Q: What does r2SCAN give for Y3Pt3InSn2 [Amm2]?
A: The distance between the nearest platinum and tin atoms is 2.76 Å, the distance between the nearest platinum and indium atoms is 2.81 Å and the distance between the nearest yttrium and platinum atoms is 3.01 Å.

Q: What does r²SCAN+rVV10 give for Sc5Te8 [No. 12]?
A: The number of electrons in occupied 3d states per Sc atom is 1.7, the number of electrons in occupied 5s states per Te atom is 1.8, the Te 5s-band center vs. EF (occupied states) is -10.45 eV, the number of electrons in occupied 5p states per Te atom is 4.6 and the Te 5p-band center vs. EF (occupied states) is -2.00 eV.

Task: estimate the r2SCAN result for CsNi(SCN)3 [No. 14].
Answer: number of electrons in occupied 5p states per Cs atom 6.0, VBM-referenced center of mass of the occupied Cs 5p partial DOS -7.50 eV, number of electrons in occupied 3d states per Ni atom 8.3, VBM-referenced center of mass of the occupied Ni 3d partial DOS -1.95 eV, number of electrons in occupied 2p states per C atom 2.1 and VBM-referenced center of mass of the occupied C 2p partial DOS -4.39 eV

Task: estimate the r2SCAN result for Am4NiCu3 [No. 6].
Answer: volume per atom 22.4 Å³ per atom

Task: estimate the r2SCAN result for Sc2Pt4Ga3 [C2/m].
Answer: resistivity × MFP, worst axis 31.4 ×10⁻¹⁶ Ω m²

Task: estimate the r²SCAN+rVV10 result for La3ScSe4 [No. 65].
Answer: bulk modulus 78 GPa

Q: What does r2SCAN give for Sc2Zr2BiSb [I4mm]?
A: The average Sc Bader charge is 1.40 e, the average Zr Bader charge is 0.50 e, the average Bi Bader charge is -1.85 e and the average Sb Bader charge is -1.96 e.

Task: estimate the r2SCAN result for Rh2ZnIn [No. 225].
Answer: number of electrons in occupied 4d states per Rh atom 8.6, Rh 4d-band center vs. EF (occupied states) -2.09 eV, number of electrons in occupied 3d states per Zn atom 10, Zn 3d-band center vs. EF (occupied states) -6.96 eV, number of electrons in occupied 5s states per In atom 1.1 and In 5s-band center vs. EF (occupied states) -6.49 eV